1. Ta2O4Se (C2/m), at 6 GPa: LDA volume per atom 19.4 Å³/atom